DFT results

compound; symmetry; system; experimental value; functional; remark; result
LaTiAl2O6; R32; at 8 GPa; -; DFT-PBE; -; "lattice constant a 5.198 Å; c 12.86 Å; density 5.572 g/cm³; average nearest-neighbor distance ⟨dNN⟩ 1.944 Å; average Ti-site bond length (3 nearest neighbors) 2.034 Å"
CrB2; P6/mmm, hexagonal; in the unit cell of MoB2; -; DFT-PBE; -; magnetic moment per atom 0.6 μB per atom
NbHf3O8; P2/m, monoclinic; -; -; DFT-PBE; doubtful; electronic DOS in a window of about ±0.4 eV centered on the Fermi energy 0.266 states/eV per atom
β-CrPO4; -; under biaxial strain of -3% in the (001) plane; -; DFT-r2SCAN; not the ground state; "longest P bond length in the first coordination shell 1.562 Å; (001) out-of-plane strain 2.664 %"
Mg2Zn2Se3Te; Cm; -; -; DFT-PBE; -; average Zn-site bond length (4 nearest neighbors) 2.544 Å
CuFePt2F12; P-1, triclinic; -2.25% axial strain along [100] at fixed cross-section; -; DFT-PBEsol; -; "maximum spin magnetic moment on a single atom 3.880 Bohr magnetons; E_strained − E_unstrained 1.550 meV atom⁻¹; σ (uniaxial, tension positive) -1.206 GPa"
fluorite TiO2; Fm-3m, cubic; -; TiO2 (phase not stated): formation enthalpy -944.7 kJ/mol (298 K); MS2; -; heat of formation -3.0 eV per atom
BiSbSe3; -; atomically thin sheet; -; DFT-PBE; -; E_vac − E_CBM 5.0 eV